Simulation summary

With WC, we obtain for As on the Sn site in Cu4SnSb (space group #216) (substituted fraction x = 1/4) (remark: doubtful: it includes the strain energy of another functional's geometry) a substitution energy of 0.43 eV.

Calculations on Br on the Ru site in FeSi-type RuSi (substituted fraction x = 1/16) with SCAN+rVV10 (remark: doubtful: it includes the strain energy of another functional's geometry) yield a substitution energy of 6.25 eV.

With LDA, we obtain for Sb on the As site (next to 4 Al) in Al2BP2As (space group #156) (substituted fraction x = 1/8) (remark: doubtful: it includes the strain energy of another functional's geometry) a substitution energy of 1.61 eV.

With PBEsol, we obtain for S on the N site (site 1 of 3) in YScN2 (space group #5) (substituted fraction x = 1/24) a substitution energy of 0.00 eV.

Calculations on Cr on the Mn site in TaMnB4 (space group #191) (substituted fraction x = 1/8) with r²SCAN (remark: doubtful: it includes the strain energy of another functional's geometry) yield a substitution energy of -0.40 eV.

With r²SCAN+SOC, we obtain for Sn on the Ga site in La2Ni3Ga2 (space group #11) (substituted fraction x = 1/8) (remark: doubtful: it includes the strain energy of another functional's geometry) a substitution energy of 0.19 eV.

With LDA, we obtain for Se on the N site (next to 1 Al, 4 Sc and 1 Y) in YSc2AlN4 (space group #65) (substituted fraction x = 1/16) (remark: doubtful: it includes the strain energy of another functional's geometry) a substitution energy of 3.05 eV.

With PBEsol, we obtain for I on the Cl site in LuWO4Cl (space group #2) (substituted fraction x = 1/4) a substitution energy of 1.13 eV.

Calculations on Rh on the Ga site (site 2 of 2) in CaGa4O7 (space group #15) (substituted fraction x = 1/8) with PBEsol yield a substitution energy of 5.55 eV.

Calculations on I on the At site in Fr2ThAt6 (space group #225) (substituted fraction x = 1/24) with r²SCAN+rVV10 (remark: doubtful: it includes the strain energy of another functional's geometry) yield a substitution energy of -0.39 eV.

Calculations on Zn on the Cu site in AgCuInGaSe4 (space group #82) (substituted fraction x = 1/4) with HSE06 yield a substitution energy of 0.46 eV.

With optPBE-vdW, we obtain for Li on the Co site in D019 WCo3 (substituted fraction x = 1/18) (remark: doubtful: it includes the strain energy of another functional's geometry) a substitution energy of 1.10 eV.

Calculations on Sn on the In site in InAl4P3Sb2 (space group #160) (substituted fraction x = 1/4) with PBEsol yield a substitution energy of 0.99 eV.

With HSE06, we obtain for Ti on the Nb site in Nb2Mo2C3 (space group #12) (substituted fraction x = 1/8) a substitution energy of -0.87 eV.

Calculations on N on the S site (next to 1 Ga and 3 Rh) in Rh5GaS8 (space group #22) (substituted fraction x = 1/16) with PET-OMAD-S (machine-learned potential) (remark: doubtful) yield a substitution energy of 2.28 eV.

Calculations on Pb on the As site (site 1 of 3) in Y2IrNi3As4 (space group #115) (substituted fraction x = 1/16) with SCAN+rVV10 (remark: doubtful: it includes the strain energy of another functional's geometry) yield a substitution energy of 1.98 eV.